First-principles data

crystal	symmetry	functional	total magnetic moment allowing for noncollinear order [μB per formula unit]
beta-manganese dioxide	P42/mnm, #136	r2SCAN+U, by a search for non-collinear orders	0.00
VCoGa2	Pnma	r2SCAN, by a search for non-collinear orders	0.00